DFT results

1. CdI2-type silicon disulfide: r²SCAN+rVV10 energy spacing of the two uppermost valence bands 0.10 eV